Computed values

| compound | case | method | remark | result |
|---|---|---|---|---|
| unsupported 5-cation-layer HfO2 (-111) slab cleaved from the monoclinic P21/c phase | each face losing 2 O per 44 Å² and gaining 2 F for every O lost | PBEsol on r2SCAN+rVV10 geometries | not checked against measurements | surface energy (mean of both faces, relative to the crystal and free HF and H2O at 0 K) -0.2 J/m²; energy relative to the bulk monoclinic (P21/c) phase and free HF and H2O at 0 K -48.6 meV per cation; energy change from the bare film (per O replaced by 2 F, taking up HF and giving off H2O, negative if favorable) -1.845 eV; magnitude of the difference between its faces' vacuum levels 0.00 eV |
| unsupported (100) nanosheet comprising 8 cationic layers of t-Hf0.5Zr0.5O2 (P42/nmc) | indices in the a, b, c = 3.6, 3.6, 5.2 Å setting, Hf/Zr alternating plane by plane, after adsorption of 1 H2O per side per 37 Å² cell | r2SCAN on r2SCAN+rVV10 geometries | the same calculation in r2SCAN+rVV10 missed its lab check; it may have no barrier to the lower form; only metastable | surface energy (mean of both faces, relative to the crystal and free H2O at 0 K) 0.7 J/m² |
| free-standing (110) slab of nonpolar orthorhombic (Pbcn) ZrO2 with 4 cation layers | 3 adsorbed H2O per face per 39 Å² surface unit cell, indices based on a 5.0 × 5.6 × 5.2 Å unit cell | PBEsol on r2SCAN+rVV10 geometries | the same calculation in r2SCAN+rVV10 missed its lab check; the Pbcn crystal isn't quite a minimum; it may have no barrier to the lower form; only metastable | surface energy (mean of both faces, relative to the crystal and free H2O at 0 K) -0.4 J/m²; energy change from the bare film (per H2O taken up, negative if favorable) -1.395 eV |